DFT results

Q: What does DFT (LDA) give for a neutral selenium-on-gallium antisite (Se_Ga) (site 2 of 3) in InGa₃TeSe₃ (space group P3m1, trigonal) (biaxially strained by +2% in the (0001) plane (ordered-cell indices), supercell of 32 atoms, chemical potentials of the pure elements) (remark: doubtful: it includes the strain energy of another functional's geometry)?
A: The E_form is 1.99 eV.

Q: What does DFT-r2SCAN give for a neutral carbon-on-silicon antisite (C_Si) (site 2 of 2) in TiSiC₂ (space group P3m1, trigonal) (32 atoms per supercell, pure elements as reference)?
A: The E_form is 5.07 eV.

Q: What does DFT-PBE give for a neutral oxygen-site vacancy (V_O) (site 2 of 2) in Y₄AsO₄Cl (space group P2/m, monoclinic) (30 atoms per supercell, pure elements as reference)?
A: The E_form is 6.28 eV.

Task: estimate the LAK result for a neutral mercury-site vacancy (V_Hg) (site 6 of 6) in Hg₆SSe₂Te₃ (space group P3m1, trigonal) (36 atoms per supercell, pure elements as reference) (remark: doubtful: it includes the strain energy of another functional's geometry).
Answer: E_form 1.09 eV